DFT results

ωB97M-V//ωB97X-D3(BJ) predicts that gaseous Pt(O2CH)2 (name: bis(formato)platinum) has a ground-state multiplicity of 1.

rev-vdW-DF2 gives CH₃CCHC(CH₂)O* on Ni/Si-terminated NiSi(111) (remark: this method missed its lab check) a ΔE_f (vs. CH₄(g), H₂O(g), H₂(g)) of 4.04 eV.

r²SCAN+rVV10 with HSE06 band edges gives gadolinium replacing cadmium (Gd_{Cd}) in wurtzite cadmium(II) selenide (with the pure elements as reservoirs) (remark: the guest's 4f shell is frozen; not checked against measurements) a defect formation energy at mid-gap of -2.96 eV and a ground-state defect charge for E_F − E_V = E_g/2 of 1 e.

hybrid DFT (HSE06) predicts that interstitial O near the interface in model 2 of a-SiO₂ on a-InGaZnO₄ (1.1 Å into the amorphous InGaZnO4 from interface 2, bonded to 2 In + 1 Zn at charge +2, bonded to 2 In + 1 Zn at charge -2, Fermi level at the VBM of amorphous InGaZnO4, against O2 molecules) (remark: one site in one model; the defect moves or rebonds away from this site; not checked against measurements) has an E_form(q = +2) of -1.11 eV, an E_form(q = +1) of -0.68 eV and an E_form(q = 0) of 0.51 eV.

ωB97X-D3(BJ) predicts that gaseous BH(NH2)⁻ (singlet, anion of: amidohydridoboron) (remark: more diffuse functions might bind the anion more; the ion is at best metastable) has a zero-point vibrational energy of 0.955 eV, a lowest harmonic vibrational wavenumber of 488 cm-1 and a maximum harmonic wavenumber ν̃_max of 3686 cm-1.

PW6B95-D3(BJ)//ωB97X-D3(BJ) predicts that the gas-phase oxidative addition Ru(CH3)Cp(CO) + NH3 → RuH(CH3)(NH2)Cp(CO) (remark: the same calculation in ωB97M-V missed its lab check on transition metals' reaction enthalpies; a species has a lower, rearranged form) has an enthalpy of reaction at 298 K of 24.5 kJ mol⁻¹.

transition-state theory on r²SCAN+rVV10 (no better than guessing on published processes) gives the initial uptake of MoOF4 after the inhibitor acetylacetone (enol) (100 Pa; a full layer wherever it stays) on bare TiN(100) against amorphous SiO₂ terminated by 4.1 OH per nm² (precursor at 10 Pa) (remark: this method missed its lab check on sticking probabilities; first steps on ideal surfaces, not a film's selectivity; one patch of a glass that a learned potential made; the limits are for a further step that takes 1 s or no time; the slab has a lower form; this approach missed its lab check on selectivity; uptake on TiN(100) may be too low) a lower-bound estimate of the decadic logarithm of the uptake-rate ratio of TiN(100) to SiO₂ at 400 °C of -6.8, a lower-bound estimate of the decadic logarithm of the uptake-rate ratio of TiN(100) to SiO₂ at 550 °C of -8.1, a log10 of the TiN(100)/SiO₂ uptake rate ratio, upper limit, at 400 °C of 0.5 and a log10 of the TiN(100)/SiO₂ uptake rate ratio, upper limit, at 550 °C of -2.2.

ωB97M-V//ωB97X-D3(BJ) predicts that gaseous TeOBr⁺ (cation of: bromooxotellurium) has a ground-state multiplicity of 1.

DFT (LDA) predicts that wurtzite AlN alloyed with Gd at 8.33% of the cation sites ((0001) film at +3% biaxial strain, one quasi-random Al44Gd4N48 cell, single domain) (remark: not checked against measurements) has a piezoelectric modulus e33 of 2.49 C/m², a piezoelectric modulus e31 of -0.57 C/m², a piezoelectric modulus e15 of -0.18 C/m² and an e31,f piezoelectric coefficient of a substrate-clamped film of -1.72 C/m².

PBE0-D3(BJ)//ωB97X-D3(BJ) predicts that the gas-phase ion-pair dissociation e⁻ + GaClBr₂ → GaClBr⁺ + Br⁻ + e⁻ (remark: not checked against measurements) has a thermochemical threshold at 0 K of 8.23 eV.

DFT (LDA) predicts that zinc blende ZnO with Mg on 66.7% of the cation sites (stress-free, one quasi-random Mg32Zn16O48 cell) (remark: not checked against measurements) has an energy relative to the wurtzite phase of 42.2 meV per formula unit.

HSE06+D3(BJ)//r²SCAN+rVV10 predicts that a 4-atom W cluster on bare β-Si₃N₄(0001) (lowest form found, unreacted with the surface) (remark: the same calculation in r2SCAN+rVV10 missed its lab check; the surface is metastable, as it has a lower form) has a binding energy per atom relative to isolated adatoms (positive = bound) of -0.26 eV and an E_b = (E_slab + n E_atom − E_cluster/slab)/n of 6.60 eV.

ωB97M-V without VV10//ωB97X-D3(BJ) predicts that gaseous SiH(NEt2)2 (name: bis(diethylamido)hydridosilicon) (remark: not checked against measurements) has a mean static electronic polarisability of 22.5 Å3.

r²SCAN+rVV10//PBE0-D3(BJ) predicts that the gas-phase reaction Si3H8 → SiH3SiSiH3 + H2 (remark: not checked against measurements) has a reaction enthalpy at 298 K of 237.6 kJ mol⁻¹.

r²SCAN+rVV10//rev-vdW-DF2 predicts that the Ir(211) surface with a layer of adsorbed MeCp ligands (1.82 nm² cell) (remark: not checked against measurements) has a ΔE_f per adsorbate at 0.5 nm^-2 vs. CH₄(g) and H₂(g), mean of 3.98 eV, a ΔE_f per adsorbate at 1.1 nm^-2 vs. CH₄(g) and H₂(g), mean of 4.02 eV, a ΔE_f per adsorbate at 1.6 nm^-2 vs. CH₄(g) and H₂(g), mean of 4.16 eV, a ΔE_f per adsorbate at 2.2 nm^-2 vs. CH₄(g) and H₂(g), mean of 4.26 eV, a ΔE_f per adsorbate at 2.7 nm^-2 vs. CH₄(g) and H₂(g), mean of 4.69 eV and a ΔE_f per adsorbate at 3.3 nm^-2 vs. CH₄(g) and H₂(g), mean of 5.13 eV.

a mean-field microkinetic model on r²SCAN+rVV10//rev-vdW-DF2 (worse than guessing on published processes) gives thermal ALD of Al3Ta on Al-terminated Al3Ta(110) from TaCp(CO)4, then Al(CH3)2Cl, then H2 (doses: 10 Pa for 2 s then 100 Pa for 10 s then 100 Pa for 10 s, with 5 s purges) (remark: this model missed its lab check; the model has no sink for the precursor's carbon, so any that stays limits growth; no growth of Al3Ta, with solid C favoured; that may be false, as this functional puts deposition too far uphill) a net Al gain per ALD cycle at a substrate temperature of 200 °C of 0.00 atoms/nm² and a net Ta gain per ALD cycle at a substrate temperature of 200 °C of 0.00 atoms/nm².